Relaxed structures from a DFT study of In on Si's site at the Si core of the 90° Shockley partial in SiC (F-43m)

They can include metastable forms and reference structures, such as a clean host or a free molecule. Learned potentials proposed many of the starting structures, and made any amorphous part.

The defect in the dipole's cell (C288InSi287, charge +3), relaxed in r2SCAN:
576
Lattice="15.0888 -15.1411 0.0158 16.9147 15.1411 -0.0209 0 0 12.3218" pbc="T T T"
Si 17.455 -12.279 0.015
C 12.056 -10.423 0.012
C 17.395 -10.395 0.01
Si 13.835 -9.785 0.011
Si 19.14 -9.73 0.008
C 8.443 -7.893 0.019
C 13.824 -7.888 0.007
C 19.135 -7.861 0.005
Si 10.241 -7.263 0.009
Si 15.606 -7.258 0.005
C 20.925 -5.367 0.005
Si 22.701 -4.775 0.02
Si 6.602 -4.72 0.016
C 22.754 -2.894 0.02
C 27.852 -2.916 0.005
C 6.537 -2.824 0.01
Si 2.89 -2.2 0.012
C 2.652 -0.308 0.024
Si 0.823 0.323 0.001
C 27.271 2.153 0.005
Si 29.046 2.822 -0.006
C 18.146 4.733 -0.003
C 23.547 4.677 0.028
C 12.846 4.757 -0.001
Si 25.351 5.317 0.005
Si 14.626 5.379 -0.003
Si 19.949 5.353 0.002
C 9.34 7.255 -0.004
C 14.632 7.252 0.002
C 19.965 7.25 0.001
Si 11.105 7.864 0.017
Si 16.402 7.888 -0.003
Si 21.755 7.877 0.007
C 11.085 9.721 0.045
C 16.368 9.774 -0.006
C 21.734 9.781 -0.003
Si 12.832 10.36 0.003
Si 18.134 10.408 -0.008
C 18.046 12.299 -0.015
Si 14.478 12.907 -0.018
Si 23.544 2.751 0.063
Si 24.527 -2.32 0.168
C 25.06 -0.499 0.604
C 26.595 -0.494 1.314
In 8.499 0.441 1.446
C 13.059 -12.94 1.547
C 14.74 -10.409 1.55
C 20.032 -10.36 1.536
Si 16.503 -9.77 1.549
C 16.491 -7.883 1.545
C 21.772 -7.861 1.541
Si 12.929 -7.268 1.548
Si 23.544 -7.276 1.549
Si 18.258 -7.244 1.545
C 12.966 -5.361 1.544
C 18.29 -5.363 1.541
Si 9.361 -4.693 1.522
Si 14.772 -4.74 1.541
Si 20.065 -4.743 1.544
C 20.147 -2.862 1.535
C 14.874 -2.842 1.536
C 9.394 -2.745 1.473
Si 21.925 -2.267 1.549
Si 11.289 -2.198 1.511
Si 16.697 -2.208 1.531
C 22.169 -0.379 1.484
C 11.598 -0.293 1.528
C 16.929 -0.319 1.512
Si 18.764 0.314 1.49
Si 30.183 0.309 1.51
Si 13.48 0.352 1.528
C 3.268 2.232 1.536
C 13.619 2.224 1.531
C 18.952 2.201 1.522
C 8.417 2.525 1.515
Si 20.794 2.804 1.529
Si 4.98 2.917 1.525
Si 15.422 2.859 1.531
C 15.485 4.737 1.537
C 20.842 4.707 1.54
C 26.244 4.658 1.539
C 10.227 4.813 1.536
Si 6.687 5.434 1.518
Si 11.988 5.4 1.544
Si 17.274 5.372 1.536
C 22.666 7.244 1.55
C 17.289 7.259 1.538
Si 13.752 7.882 1.545
Si 19.073 7.889 1.539
C 13.72 9.753 1.546
C 19.048 9.787 1.536
Si 15.469 10.398 1.535
Si 20.828 10.423 1.537
C 15.383 12.282 1.523
Si 17.121 12.929 1.523
C 16.91 14.82 1.517
Si 14.816 -12.298 1.551
Si 11.131 -9.818 1.553
C 11.131 -7.899 1.55
Si 7.544 -7.252 1.562
C 23.543 -5.435 1.557
C 7.55 -5.315 1.553
Si 25.294 -4.83 1.623
C 3.846 -2.812 1.558
Si 26.97 -2.328 1.553
Si 5.633 -2.164 1.572
C 5.395 -0.257 1.597
Si 3.496 0.353 1.559
Si 26.27 2.719 1.551
Si 10.177 2.976 1.551
Si 22.653 5.32 1.567
C 11.992 7.253 1.554
C 25.266 -2.991 1.713
C 24.383 2.104 1.655
Si 23.921 0.232 1.866
C 19.54 -0.332 3.049
C 29.288 -0.339 3.008
Si 21.341 0.271 3.014
Si 27.406 0.261 2.961
C 15.723 -12.928 3.09
Si 17.463 -12.281 3.093
C 12.052 -10.431 3.089
C 17.396 -10.4 3.089
Si 13.833 -9.79 3.088
Si 19.143 -9.748 3.084
C 8.442 -7.897 3.099
C 13.824 -7.893 3.085
C 19.13 -7.88 3.084
Si 10.237 -7.255 3.088
Si 15.606 -7.26 3.084
Si 20.89 -7.255 3.084
C 15.644 -5.367 3.08
C 20.901 -5.404 3.084
C 10.257 -5.322 3.081
Si 22.669 -4.836 3.09
Si 6.656 -4.666 3.101
Si 12.077 -4.727 3.08
Si 17.431 -4.734 3.079
C 22.676 -3.013 3.086
C 27.855 -2.902 3.1
C 12.152 -2.812 3.073
C 17.531 -2.845 3.072
C 6.665 -2.685 3.107
Si 2.884 -2.202 3.09
Si 8.612 -2.177 3.1
Si 14.016 -2.212 3.072
Si 19.326 -2.219 3.072
C 2.662 -0.306 3.088
C 14.263 -0.318 3.067
Si 0.837 0.324 3.071
Si 16.106 0.328 3.059
Si 10.868 0.355 3.12
C 11.001 2.235 3.07
C 16.269 2.212 3.067
C 21.653 2.156 3.092
C 27.246 2.158 3.063
C 5.827 2.361 3.084
Si 18.085 2.845 3.066
Si 29.034 2.811 3.06
Si 12.78 2.869 3.075
Si 7.553 3.029 3.056
C 12.84 4.738 3.08
C 18.152 4.735 3.074
C 23.544 4.675 3.128
C 7.563 4.859 3.075
Si 25.352 5.314 3.087
Si 9.335 5.425 3.074
Si 14.618 5.371 3.078
Si 19.955 5.356 3.079
C 14.629 7.246 3.082
C 9.339 7.267 3.082
C 19.976 7.262 3.079
Si 11.109 7.86 3.099
Si 16.399 7.886 3.079
Si 21.772 7.894 3.086
C 11.095 9.706 3.127
C 16.367 9.772 3.075
C 21.768 9.823 3.079
Si 12.832 10.363 3.092
Si 18.131 10.406 3.073
C 18.043 12.298 3.065
Si 14.473 12.916 3.054
C 9.197 -0.404 3.238
Si 6.038 0.522 3.216
Si 23.533 2.752 3.184
Si 24.359 -2.344 3.265
C 23.844 -0.512 3.729
C 22.303 -0.498 4.4
Si 8.157 0.53 4.389
C 26.738 -0.382 4.545
C 13.043 -12.944 4.621
Si 14.808 -12.303 4.627
C 14.735 -10.413 4.628
C 20.025 -10.349 4.638
Si 11.15 -9.796 4.63
Si 16.499 -9.772 4.627
C 11.142 -7.887 4.626
C 16.487 -7.886 4.625
C 21.771 -7.853 4.632
Si 7.543 -7.255 4.641
Si 12.934 -7.262 4.624
Si 23.544 -7.267 4.639
Si 18.254 -7.247 4.622
C 12.97 -5.359 4.617
C 18.285 -5.37 4.62
C 23.545 -5.42 4.644
C 7.554 -5.32 4.641
Si 20.059 -4.756 4.621
Si 9.372 -4.718 4.649
Si 14.774 -4.739 4.617
C 20.133 -2.885 4.616
C 3.829 -2.828 4.628
C 14.876 -2.841 4.61
Si 21.908 -2.323 4.608
Si 26.964 -2.272 4.63
Si 5.599 -2.167 4.635
Si 11.304 -2.203 4.643
Si 16.696 -2.207 4.61
C 11.659 -0.301 4.648
C 16.918 -0.317 4.603
Si 3.438 0.345 4.648
Si 13.501 0.345 4.623
Si 18.739 0.319 4.592
Si 30.158 0.306 4.567
C 3.259 2.233 4.626
C 13.626 2.222 4.614
C 18.939 2.207 4.61
C 8.42 2.347 4.581
Si 20.774 2.819 4.616
Si 26.341 2.799 4.636
Si 4.965 2.932 4.624
Si 10.169 2.928 4.588
Si 15.427 2.857 4.611
C 15.487 4.736 4.617
C 20.835 4.718 4.625
C 26.28 4.702 4.622
C 10.208 4.776 4.61
Si 22.646 5.332 4.649
Si 6.682 5.441 4.613
Si 11.977 5.384 4.619
Si 17.276 5.369 4.616
C 11.985 7.239 4.636
C 17.289 7.256 4.618
C 22.663 7.251 4.632
Si 13.749 7.873 4.623
Si 19.072 7.886 4.619
C 13.72 9.742 4.625
C 19.045 9.781 4.614
Si 15.467 10.397 4.614
Si 20.822 10.416 4.616
C 15.379 12.285 4.601
Si 17.118 12.929 4.601
C 16.902 14.822 4.579
Si 25.303 -4.819 4.682
C 25.281 -2.971 4.737
C 9.422 -2.803 4.674
C 5.231 -0.285 4.686
C 24.557 2.138 4.739
Si 24.991 0.257 4.951
Si 21.514 0.262 6.042
Si 8.364 -2.184 6.149
Si 19.336 -2.215 6.146
C 7.987 -0.268 6.121
C 19.625 -0.334 6.094
C 29.369 -0.343 6.124
Si 16.105 0.325 6.146
Si 27.571 0.259 6.079
C 21.685 2.158 6.133
Si 18.081 2.847 6.15
Si 7.566 2.97 6.122
C 7.569 4.809 6.145
Si 9.334 5.402 6.149
C 18.042 12.297 6.146
Si 14.476 12.906 6.141
C 15.711 -12.928 6.169
Si 17.449 -12.277 6.173
C 12.056 -10.424 6.172
C 17.391 -10.393 6.169
Si 13.835 -9.786 6.17
Si 19.135 -9.726 6.166
C 8.444 -7.896 6.181
C 13.824 -7.889 6.166
C 19.132 -7.858 6.165
Si 10.245 -7.272 6.173
Si 15.606 -7.258 6.164
Si 20.897 -7.231 6.167
C 10.281 -5.361 6.169
C 15.643 -5.364 6.16
C 20.924 -5.365 6.167
Si 22.7 -4.775 6.181
Si 6.61 -4.709 6.177
Si 12.094 -4.745 6.163
Si 17.431 -4.732 6.159
C 22.754 -2.894 6.181
C 27.851 -2.917 6.166
C 6.554 -2.795 6.176
C 12.196 -2.839 6.157
C 17.533 -2.841 6.152
Si 2.882 -2.2 6.172
Si 14.038 -2.215 6.156
C 2.631 -0.309 6.182
C 14.296 -0.32 6.154
Si 0.812 0.322 6.158
Si 6.024 0.406 6.195
Si 11.12 0.507 6.155
C 16.269 2.211 6.152
C 27.27 2.152 6.165
C 5.865 2.276 6.158
C 11.01 2.304 6.15
Si 23.544 2.751 6.224
Si 29.045 2.821 6.154
Si 12.82 2.902 6.152
C 18.148 4.735 6.158
C 23.547 4.676 6.189
C 12.845 4.754 6.16
Si 25.352 5.315 6.166
Si 14.625 5.378 6.158
Si 19.951 5.354 6.163
C 9.338 7.247 6.159
C 14.63 7.25 6.163
C 19.968 7.253 6.162
Si 11.103 7.86 6.178
Si 16.401 7.887 6.158
Si 21.759 7.881 6.168
C 11.083 9.717 6.206
C 16.367 9.773 6.155
C 21.74 9.791 6.16
Si 12.831 10.357 6.164
Si 18.132 10.406 6.153
Si 24.526 -2.32 6.329
C 25.06 -0.5 6.765
C 26.595 -0.495 7.475
C 9.419 -2.768 7.645
C 22.168 -0.378 7.645
C 13.056 -12.941 7.707
Si 14.812 -12.298 7.711
C 14.738 -10.409 7.71
C 20.022 -10.349 7.696
Si 11.133 -9.822 7.715
Si 16.499 -9.768 7.709
C 11.135 -7.907 7.713
C 16.489 -7.882 7.706
C 21.769 -7.863 7.701
Si 7.545 -7.252 7.722
Si 12.931 -7.272 7.709
Si 23.542 -7.279 7.71
Si 18.255 -7.242 7.705
C 12.971 -5.366 7.706
C 18.289 -5.362 7.701
C 23.542 -5.438 7.718
C 7.555 -5.312 7.713
Si 9.372 -4.707 7.685
Si 14.775 -4.742 7.702
Si 20.063 -4.74 7.704
C 20.145 -2.859 7.696
C 3.838 -2.813 7.718
C 14.88 -2.844 7.698
Si 21.925 -2.266 7.71
Si 26.97 -2.329 7.714
Si 5.616 -2.157 7.729
Si 11.31 -2.203 7.671
Si 16.701 -2.208 7.693
C 11.64 -0.299 7.68
C 16.936 -0.319 7.676
Si 13.498 0.347 7.683
Si 18.767 0.315 7.652
Si 30.178 0.308 7.67
Si 3.456 0.353 7.717
Si 8.419 0.538 7.678
C 3.255 2.235 7.695
C 13.626 2.222 7.691
C 18.954 2.201 7.684
C 8.407 2.343 7.681
Si 26.27 2.717 7.712
Si 20.795 2.805 7.69
Si 4.958 2.934 7.687
Si 10.181 2.935 7.708
Si 15.426 2.858 7.691
C 15.486 4.737 7.697
C 20.843 4.708 7.701
C 26.244 4.656 7.701
C 10.204 4.776 7.697
Si 22.654 5.32 7.728
Si 6.68 5.432 7.678
Si 11.978 5.383 7.704
Si 17.274 5.371 7.697
C 11.983 7.238 7.714
C 22.667 7.246 7.711
C 17.289 7.259 7.699
Si 13.746 7.874 7.705
Si 19.073 7.889 7.7
C 13.715 9.747 7.707
C 19.046 9.787 7.696
Si 15.466 10.394 7.696
Si 20.825 10.424 7.698
C 15.378 12.278 7.683
Si 17.116 12.927 7.684
C 16.9 14.819 7.676
Si 25.293 -4.832 7.784
C 5.321 -0.258 7.751
C 24.383 2.104 7.816
C 25.266 -2.993 7.874
Si 23.921 0.232 8.027
C 9.143 -0.306 9.127
Si 27.406 0.261 9.123
C 17.392 -10.398 9.25
Si 19.137 -9.743 9.247
C 13.824 -7.894 9.249
C 19.127 -7.877 9.244
Si 10.24 -7.261 9.249
Si 15.606 -7.26 9.246
Si 20.887 -7.252 9.242
C 15.645 -5.367 9.243
C 20.899 -5.401 9.243
C 10.264 -5.332 9.239
Si 22.668 -4.836 9.25
Si 12.083 -4.732 9.241
Si 17.431 -4.734 9.242
C 22.676 -3.013 9.246
C 12.163 -2.816 9.234
C 17.532 -2.845 9.236
Si 8.601 -2.157 9.215
Si 14.023 -2.215 9.234
Si 19.326 -2.218 9.234
C 2.637 -0.307 9.247
C 14.267 -0.32 9.23
C 19.541 -0.331 9.212
C 29.288 -0.34 9.171
Si 0.823 0.323 9.232
Si 16.109 0.328 9.222
Si 21.341 0.271 9.176
Si 10.872 0.367 9.223
C 11.007 2.236 9.226
C 16.27 2.211 9.229
C 27.246 2.158 9.225
C 5.805 2.376 9.234
Si 18.086 2.845 9.227
Si 29.034 2.81 9.222
Si 12.786 2.87 9.232
Si 7.536 3.014 9.224
C 12.838 4.736 9.24
C 18.152 4.735 9.235
C 7.564 4.84 9.217
Si 25.352 5.313 9.248
Si 9.332 5.416 9.236
Si 14.617 5.37 9.238
Si 19.956 5.356 9.241
C 14.627 7.245 9.243
C 9.337 7.259 9.241
C 19.976 7.262 9.24
Si 16.398 7.885 9.239
Si 21.772 7.895 9.246
C 16.364 9.77 9.236
C 21.768 9.825 9.238
Si 18.129 10.405 9.234
C 18.037 12.295 9.225
Si 14.471 12.915 9.216
C 15.716 -12.928 9.251
Si 17.455 -12.278 9.256
C 12.053 -10.432 9.252
Si 13.833 -9.791 9.25
C 8.443 -7.897 9.259
Si 6.657 -4.663 9.257
C 27.854 -2.904 9.261
C 6.663 -2.673 9.255
Si 2.874 -2.201 9.251
Si 5.999 0.536 9.314
C 21.654 2.157 9.254
Si 23.533 2.752 9.345
C 23.544 4.675 9.289
Si 11.106 7.856 9.26
C 11.093 9.702 9.288
Si 12.83 10.361 9.253
Si 24.359 -2.344 9.426
C 23.844 -0.512 9.89
Si 8.144 0.539 10.413
C 22.304 -0.498 10.562
C 26.739 -0.382 10.707
Si 30.158 0.306 10.732
C 8.412 2.343 10.726
Si 10.164 2.924 10.744
C 16.902 14.822 10.746
C 13.043 -12.944 10.784
Si 14.808 -12.303 10.79
C 14.735 -10.413 10.792
C 20.023 -10.348 10.796
Si 11.15 -9.796 10.793
Si 16.499 -9.772 10.791
C 11.142 -7.886 10.789
C 16.488 -7.887 10.788
C 21.77 -7.851 10.782
Si 7.544 -7.253 10.8
Si 12.935 -7.262 10.787
Si 23.543 -7.267 10.798
Si 18.255 -7.248 10.785
C 12.97 -5.358 10.781
C 18.285 -5.37 10.783
C 23.545 -5.419 10.802
C 7.554 -5.316 10.797
Si 20.059 -4.756 10.782
Si 25.303 -4.819 10.842
Si 9.373 -4.709 10.788
Si 14.775 -4.739 10.781
C 20.133 -2.885 10.777
C 3.826 -2.828 10.784
C 9.426 -2.78 10.785
C 14.875 -2.841 10.775
Si 21.908 -2.323 10.769
Si 26.965 -2.272 10.791
Si 5.596 -2.162 10.788
Si 11.303 -2.205 10.793
Si 16.696 -2.207 10.774
C 5.213 -0.278 10.803
C 11.611 -0.3 10.781
C 16.915 -0.318 10.768
Si 3.431 0.348 10.794
Si 13.485 0.346 10.773
Si 18.738 0.319 10.755
C 3.254 2.235 10.784
C 13.622 2.221 10.773
C 18.938 2.206 10.772
Si 20.774 2.819 10.778
Si 26.341 2.799 10.798
Si 4.962 2.933 10.789
Si 15.425 2.857 10.771
C 15.485 4.736 10.777
C 20.835 4.718 10.785
C 26.28 4.703 10.784
C 10.206 4.772 10.769
Si 22.646 5.332 10.809
Si 6.679 5.445 10.764
Si 11.976 5.382 10.78
Si 17.275 5.369 10.776
C 11.985 7.238 10.796
C 17.288 7.256 10.778
C 22.664 7.251 10.792
Si 13.748 7.872 10.784
Si 19.072 7.885 10.779
C 13.72 9.742 10.786
C 19.043 9.781 10.774
Si 15.467 10.397 10.775
Si 20.821 10.416 10.776
C 15.379 12.285 10.762
Si 17.118 12.929 10.763
C 25.281 -2.971 10.898
C 24.557 2.138 10.901
Si 24.991 0.257 11.113
C 7.869 -0.383 11.956
Si 8.333 -2.198 12.235
Si 21.514 0.262 12.203
Si 27.572 0.26 12.241
C 15.715 -12.928 12.332
Si 20.9 -7.233 12.326
C 15.643 -5.364 12.323
C 10.272 -5.344 12.323
Si 12.089 -4.738 12.323
Si 17.432 -4.733 12.321
C 12.185 -2.831 12.317
C 17.533 -2.842 12.314
Si 14.029 -2.214 12.317
Si 19.336 -2.217 12.308
C 14.269 -0.317 12.313
C 19.625 -0.335 12.256
C 29.37 -0.342 12.287
Si 16.093 0.326 12.306
Si 6.054 0.381 12.299
Si 11.11 0.512 12.306
C 16.263 2.211 12.313
C 21.685 2.158 12.295
C 5.876 2.267 12.307
C 11.006 2.309 12.31
Si 18.078 2.846 12.311
Si 12.816 2.905 12.313
Si 7.568 2.996 12.286
C 7.564 4.836 12.285
Si 9.336 5.411 12.311
